Within SevenNet-l3i5+D3(BJ) (machine-learned potential), K3TeO3F3 (space group R3, rhombohedral) is found to have a volume of 17.3 Å³/atom.
Within WC, SnCN2 (space group P6_3/mmc, hexagonal) is found to have a volume of 16.4 Å³/atom.
NbVRu3Si2 (space group R3m, rhombohedral) ((0001) biaxial strain, ε = +2%) was studied in r2SCAN meta-GGA, where its volume equals 14.9 Å³/atom.
Within MACE-MPA-0 (machine-learned potential), MnFe3Ga4 (space group P4/mmm, tetragonal) is found to have a volume of 12.8 Å³/atom.
Within DFT (PBEsol), MnCo3Pt2Ni2 (space group P-4m2, tetragonal) is found to have a volume of 11.9 Å³/atom.
Within DFT (PBEsol), Al4BN4Sb (space group R3m, rhombohedral) is found to have a volume of 12.2 Å³/atom.
Within r2SCAN+D3(BJ), ordered Sc3Mg0.5Zn0.5O (space group Fm-3m, cubic) ((110) biaxial strain, ε = +1.6%) is found to have a volume of 17.3 Å³/atom.
ordered In0.8Al0.2P0.2Sb0.8 (space group R3m, rhombohedral) was studied in HSE06 hybrid DFT, where its volume equals 32.0 Å³/atom.